First-principles data

PBEsol run on MAX-phase GaTa2C finished: formation energy per atom = -0.58 eV/atom
PET-OMat-S (machine-learned potential) run on CuCo2 in P2/m finished: formation energy per atom = 0.13 eV/atom
LDA run on tetragonal YC2 in I4/mmm (remark: doubtful: it includes the strain energy of another functional's geometry) finished: formation energy per atom = -0.17 eV/atom [lab value: formation enthalpy -26 kcal/mol (298.15 K)]
PBE run on Hg2Rb in Imma (remark: doubtful: it includes the strain energy of another functional's geometry) finished: formation energy per atom = -0.25 eV/atom
PBE run on ZrHfN2 in I41/amd finished: formation energy per atom = -1.74 eV/atom
PET-MAD-S 1.6 (machine-learned potential) run on RbCs2I3 in I4/mmm finished: formation energy per atom = -1.89 eV/atom
rev-vdW-DF2 run on Ge2SbAlSe5 in P3m1, sheet, 1 layer finished: formation energy per atom = -0.36 eV/atom
revPBE run on Al2NP in R3m (remark: doubtful: it includes the strain energy of another functional's geometry) finished: formation energy per atom = -0.60 eV/atom